Simulation summary

| Formula | Symmetry | Case | Method | Remark | Result |
|---|---|---|---|---|---|
| tetragonal HfZr4Ag intermetallic | P4/mmm, No. 123 | (110) face, 4.4 Å thick layer | HSE06 | - | theoretical bandgap energy 0.0 eV |
| CsCd2BO3Cl2 | R32 | - | r2SCAN | - | Voigt–Reuss–Hill shear modulus 7.61 GPa; VRH Young's modulus 20.73 GPa; elastic stiffness c11 58.80 GPa; elastic stiffness c12 26.93 GPa; elastic stiffness c13 17.65 GPa; elastic stiffness c33 21.55 GPa |
| tetragonal MnFeAl2 intermetallic | I-4m2, No. 119 | (100) face, 7.2 Å thick layer | HISS | - | electron work function 4.2 eV |
| tetragonal VRh3Ga2 intermetallic | P4/mmm, No. 123 | (110) face, 8.0 Å thick layer | vdW-DF3-opt2 | - | N(E) within ~0.2 eV of E_F 0.660 states/eV per atom |
| monoclinic GeHgTe4Zn | C2, No. 5 | - | HSE06 | - | theoretical bandgap energy 0.9 eV |
| hexagonal scandium iron silicide (ScFeSi) | P-62m, No. 189 | - | OFR2 | - | reflectance (589 nm) 52.36 %; 589 nm refractive index 4.117; extinction coefficient at 589 nm 2.895; 193 nm refractive index 1.690; extinction coefficient at 193 nm 2.149 |
| Mg2Si2P3As | C2 | Bi substituting for As, 1 in 8 | r2SCAN | - | theoretical maximum bandgap in the neighbourhood of the Fermi energy 1.408 eV; theoretical gap between the highest occupied and lowest unoccupied levels 1.408 eV |
| rhombohedral Sc4RuCu2Ga intermetallic | R-3m, No. 166 | Ge_Ga center, sublattice concentration 1/4 | optB88-vdW | doubtful: it includes the strain energy of another functional's geometry | substitutional energy -0.4 eV |